{"compound": "monoclinic ZrO2", "space_group": "P21/c, No. 14", "system": "Cl-Ga pair (Cl_O–Ga_Zr)", "method": "hybrid DFT (HSE06)", "binding energy (isolated defects minus complex) for EF at midgap [eV]": 1.55, "binding energy (isolated defects minus complex) for EF at the CBM [eV]": 1.52, "binding energy (isolated defects minus complex) for neutral pair from neutral constituents [eV]": 5.62}
{"compound": "m-HfO2", "system": "C-W pair (C_O–W_Hf)", "method": "hybrid DFT (HSE06)", "remark": "C_O–W_Hf can rearrange into a lower defect", "binding energy (isolated defects minus complex) for (C_O-W_Hf)[2+] from C_O[+] + W_Hf[+] [eV]": 1.76, "binding energy (isolated defects minus complex) for (C_O-W_Hf)[0] from C_O[-] + W_Hf[+] [eV]": 3.24, "binding energy (isolated defects minus complex) for (C_O-W_Hf)[-] from C_O[2-] + W_Hf[+] [eV]": 2.00, "binding energy (isolated defects minus complex) for (C_O-W_Hf)[2-] from C_O[2-] + W_Hf[0] [eV]": 0.47, "binding energy (isolated defects minus complex) for (C_O-W_Hf)[3-] from C_O[2-] + W_Hf[-] [eV]": -0.18}